Calculated properties

- W2C (Pbcn), +1.6% uniaxial strain along [001]: PBE N(E) within ~0.4 eV of E_F 0.489 states/eV per atom, strain energy E_s 3.654 meV per atom, uniaxial tensile stress (negative in compression) 6.072 GPa
- NbTi3Ge4Si4 (C2): PBE N(E) within ~0.4 eV of E_F 0.318 states/eV per atom